Calculated properties

We ran r2SCAN on CrMo2 (P-3m1) and found that its absorption of a small sphere in water (400 to 700 nm) is 8.2 μm²/μm³ and its absorption of a small sphere in water (700 to 1350 nm) is 2.1 μm²/μm³.